compound	space group	theory	magnetic anisotropy constant [MJ/m³]	magnetic anisotropy energy [meV per magnetic atom]
LaFeGa2	Cmmm	r2SCAN + SOC	0.18	0.094
FeCo5	C2/m	r2SCAN + SOC	0.056	0.0039